DFT results

r²SCAN with half a core hole gives an O atom (neighbours Ga at 1.84 Å (which has 4 O), In at 2.08 Å (6 O), In at 2.17 Å (6 O)) in amorphous multicomponent oxide with In, Ga and Zn cations in a mole ratio of 2:1:3 (defect-free, melt-quenched sample 6, broadened by 1 eV, energy scale aligned to the experimental peak of ZnO) (remark: such values missed their lab check; a learned potential made the glass) an O K-edge absorption threshold (taken at a cross-section of 0.25 Mb) of 531.83 eV, an O K-edge XAS centroid (528–548 eV) of 538.77 eV, an energy of the 1st of 2 peaks in the oxygen K-edge X-ray absorption spectrum of 534.2 eV and an O K-edge XAS peak position (peak 2 of 2) of 537.8 eV.
r²SCAN with a full core hole gives an O atom (neighbours Zn at 1.98 Å (which has 4 O), Zn at 2.00 Å (4 O), In at 2.16 Å (5 O), In at 2.20 Å (6 O)) in amorphous InGaZnO4 of low density (5.53 g/cm³) (defect-free, quenched sample 7, 1 eV broadening, energy scale calibrated to ZnO's measured peak) (remark: such values missed their lab check; a learned potential made the glass) an O K-edge absorption threshold (taken at a cross-section of 0.25 Mb) of 532.16 eV, an O K-edge XAS centroid (528–548 eV) of 538.16 eV, an energy of the 1st of 2 peaks in the oxygen K-edge X-ray absorption spectrum of 534.0 eV and an O K-edge XAS peak position (peak 2 of 2) of 536.4 eV.
LAK with a full core hole on r²SCAN geometries gives an O atom (neighbours Ga at 1.85 Å (which has 5 O), Zn at 1.94 Å (4 O), In at 2.27 Å (5 O)) in amorphous multicomponent oxide with In, Ga and Zn cations in a mole ratio of 1:2:1 (defect-free, melt-quenched sample 6, broadened by 1 eV, energy scale aligned to the experimental peak of ZnO) (remark: such values missed their lab check; a learned potential made the glass) an O K-edge absorption threshold (taken at a cross-section of 0.25 Mb) of 531.57 eV, an O K-edge XAS centroid (528–548 eV) of 538.06 eV, an energy of the 1st of 3 peaks in the oxygen K-edge X-ray absorption spectrum of 534.0 eV, an O K-edge XAS peak position (peak 2 of 3) of 535.8 eV and a position of the 3rd of 3 oxygen K-edge X-ray absorption peaks of 537.5 eV.
LAK with a full core hole on r²SCAN geometries gives an O atom (neighbours Ga at 1.81 Å (which has 4 O), Ga at 1.86 Å (4 O), Zn at 1.99 Å (4 O)) in a-Ga-Zn-O (cation ratio Ga:Zn = 2:1) (defect-free, melt-quenched sample 6, broadened by 1 eV, energy scale aligned to the experimental peak of ZnO) (remark: such values missed their lab check; a learned potential made the glass) an O K-edge absorption threshold (taken at a cross-section of 0.25 Mb) of 532.78 eV, an O K-edge XAS centroid (528–548 eV) of 538.84 eV, an energy of the 1st of 2 peaks in the oxygen K-edge X-ray absorption spectrum of 537.4 eV and an O K-edge XAS peak position (peak 2 of 2) of 545.7 eV.
LAK with a full core hole on r²SCAN geometries predicts that an O atom (neighbours Ga at 1.89 Å (which has 4 O), Zn at 1.91 Å (4 O), Zn at 1.98 Å (4 O), Zn at 2.08 Å (4 O)) in amorphous Ga-Zn oxide (Ga:Zn = 1:5) (defect-free, quenched sample 2, 1 eV broadening, energy scale calibrated to ZnO's measured peak) (remark: such values missed their lab check; a learned potential made the glass) has an O K-edge absorption threshold (taken at a cross-section of 0.25 Mb) of 532.59 eV, an O K-edge XAS centroid (528–548 eV) of 538.98 eV, an energy of the 1st of 3 peaks in the oxygen K-edge X-ray absorption spectrum of 535.9 eV, an O K-edge XAS peak position (peak 2 of 3) of 537.5 eV and a position of the 3rd of 3 oxygen K-edge X-ray absorption peaks of 546.1 eV.
r²SCAN with half a core hole gives an O atom (neighbours In at 2.15 Å (which has 5 O), In at 2.23 Å (5 O), In at 2.27 Å (6 O), In at 2.27 Å (6 O)) in amorphous multicomponent oxide with In, Ga and Zn cations in a mole ratio of 2:1:1 (defect-free, melt-quenched sample 7, broadened by 1 eV, energy scale aligned to the experimental peak of ZnO) (remark: such values missed their lab check; a learned potential made the glass) an O K-edge absorption threshold (taken at a cross-section of 0.25 Mb) of 531.08 eV, an O K-edge XAS centroid (528–548 eV) of 538.26 eV, an energy of the 1st of 4 peaks in the oxygen K-edge X-ray absorption spectrum of 532.8 eV, an O K-edge XAS peak position (peak 2 of 4) of 536.0 eV, a position of the 3rd of 4 oxygen K-edge X-ray absorption peaks of 538.7 eV and an E_peak (O K-edge XAS, peak 4 of 4) of 547.0 eV.
r²SCAN with half a core hole predicts that an O atom (neighbours Ga at 1.84 Å (which has 4 O), Ga at 1.84 Å (4 O), Zn at 1.96 Å (4 O)) in amorphous Ga-Zn oxide (Ga:Zn = 1:2) (defect-free, quenched sample 1, 1 eV broadening, energy scale calibrated to ZnO's measured peak) (remark: such values missed their lab check; a learned potential made the glass) has an O K-edge absorption threshold (taken at a cross-section of 0.25 Mb) of 532.95 eV, an O K-edge XAS centroid (528–548 eV) of 539.19 eV and a photon energy hν of the single maximum in the O K-edge photoabsorption cross-section of 537.6 eV.
r²SCAN with a full core hole gives an O atom (neighbours Ga at 1.91 Å (which has 5 O), In at 2.12 Å (6 O), In at 2.13 Å (5 O); 2.78 Å from the defect) at an O vacancy (charge 0; the missing O was bonded to 1 In and 2 Ga; nearest metals In at 1.5 Å, Ga at 1.8 Å, Ga at 2.5 Å, Ga at 3.4 Å and Ga at 3.7 Å) in a-In-Ga-O (cation ratio In:Ga = 1:5) (smeared by 1 eV, energy axis anchored to the peak position measured for ZnO) (remark: such values missed their lab check; a learned potential made the glass) an O K-edge absorption threshold (taken at a cross-section of 0.25 Mb) of 531.60 eV, an O K-edge XAS centroid (528–548 eV) of 538.60 eV, an energy of the 1st of 4 peaks in the oxygen K-edge X-ray absorption spectrum of 533.0 eV, an O K-edge XAS peak position (peak 2 of 4) of 535.3 eV, a position of the 3rd of 4 oxygen K-edge X-ray absorption peaks of 539.1 eV and an E_peak (O K-edge XAS, peak 4 of 4) of 543.1 eV.
r²SCAN with a full core hole gives an O atom (neighbours Ga at 1.80 Å (which has 4 O), Ga at 1.84 Å (3 O); 2.34 Å from the defect) at an O vacancy (charge 0; the missing O was bonded to 3 Ga; nearest metals Ga at 1.2 Å, Ga at 1.7 Å, Ga at 2.6 Å, Ga at 3.1 Å and Ga at 3.1 Å) in a-Ga-Zn-O (cation ratio Ga:Zn = 5:1) (smeared by 1 eV, energy axis anchored to the peak position measured for ZnO) (remark: such values missed their lab check; a learned potential made the glass; includes a lasting rearrangement of the glass) an O K-edge absorption threshold (taken at a cross-section of 0.25 Mb) of 531.49 eV, an O K-edge XAS centroid (528–548 eV) of 538.45 eV, an energy of the 1st of 4 peaks in the oxygen K-edge X-ray absorption spectrum of 532.7 eV, an O K-edge XAS peak position (peak 2 of 4) of 537.3 eV, a position of the 3rd of 4 oxygen K-edge X-ray absorption peaks of 542.7 eV and an E_peak (O K-edge XAS, peak 4 of 4) of 547.2 eV.
LAK with a full core hole on r²SCAN geometries gives an O atom (neighbours Ga at 1.84 Å (which has 4 O), In at 2.14 Å (6 O), In at 2.15 Å (5 O)) in a-In-Ga-O (cation ratio In:Ga = 2:1) (defect-free, melt-quenched sample 3, broadened by 1 eV, energy scale aligned to the experimental peak of ZnO) (remark: such values missed their lab check; a learned potential made the glass) an O K-edge absorption threshold (taken at a cross-section of 0.25 Mb) of 532.08 eV, an O K-edge XAS centroid (528–548 eV) of 538.23 eV, an energy of the 1st of 2 peaks in the oxygen K-edge X-ray absorption spectrum of 534.3 eV and an O K-edge XAS peak position (peak 2 of 2) of 536.6 eV.